## Si dangling bond with two Ge back bonds and one Si back bond near the interface between a HfO2/SiO2 stack and Si0.75Ge0.25(001) strained to the Si lattice constant, 0.6 Å into the Si0.75Ge0.25 from interface 4, the lower (001) face of Si0.75Ge0.25 against SiO2, total charge +1, reaction: Si-H + H in a bond of the channel → bare Si + H2
HSE06 results
remark: one path at one site in one model; an end point may not be fully relaxed; the path dips below its end; this method missed its lab check
energy of the final state relative to the neutral dangling bond alone, H2 in the gas and a hole at the valence edge of Si0.75Ge0.25: 0.54 eV

## otherwise H-terminated Si(001)-2×1, band of the antisymmetric As-H stretch of AsH2 bonded to Ge (one mode per cell) at the reacting site after the step AsH3(g) → AsH2* + H* (at the two atoms of one dimer (bare Ge and bare Ge)), simulation cell of 2.4 nm²
PBEsol results
remark: the product may have lower forms
harmonic wavenumber: 2100 cm-1

## thermal ALD of Al3Ta on Al-terminated Al3Ta(110) from TaBr5, then Al(CH3)3, doses: 10 Pa for 2 s then 100 Pa for 10 s, with 5 s purges
a mean-field microkinetic model on optB88-vdW//rev-vdW-DF2 (worse than guessing on published processes) results
remark: this model missed its lab check; saturation is unsure, as dense layers rebuild the surface; self-limited growth, off the film's composition, with solid TaC favoured; not yet steady
net Al growth per cycle (300 °C): 0.025 atoms/nm²
net Ta growth per cycle (300 °C): 0.29 atoms/nm²

## the aqueous equilibrium [In(C2H6O7P2)(OH)(H2O)3] ⇌ [In(C2H5O7P2)(OH)(H2O)3]⁻ + H⁺, ligand, in any protonation state: 1-hydroxyethane-1,1-diphosphonate
ωB97M-V/SMD//B3LYP-D4 with no outer waters and a literature proton hydration energy results
remark: this method missed its lab check; the method's mean absolute error on like measurements is 4.1 log units
pKa at 25 °C: 0.5
standard Gibbs energy of reaction at 25 °C: 3.1 kJ/mol